{"compound": "gas-phase ligand-exchange reaction RhF6 + Ga(CH3)3 → Rh(CH3)F5 + Ga(CH3)2F", "method": "ωB97X-D3(BJ)", "Rh-F distance (reacting bond in the first reactant) [Å]": 1.81, "Rh-F Mayer bond order (reacting bond in the first reactant)": 0.90, "Hirshfeld charge on the Rh in the first reactant [e]": 1.05, "Ga-C distance (reacting bond in the second reactant) [Å]": 1.97, "Ga-C Mayer bond order (reacting bond in the second reactant)": 1.03, "Hirshfeld charge on the Ga in the second reactant [e]": 0.52}
{"compound": "the gas-phase protolysis RhF6 + CH3CH2OH → Rh(CH3CH2O)F5 + HF", "method": "ωB97X-D3(BJ)", "Rh-F distance (reacting bond in the first reactant) [Å]": 1.81, "Rh-F Mayer bond order (reacting bond in the first reactant)": 0.90, "Hirshfeld charge on the Rh in the first reactant [e]": 1.05, "H-O distance (reacting bond in the second reactant) [Å]": 0.96, "H-O Mayer bond order (reacting bond in the second reactant)": 0.98}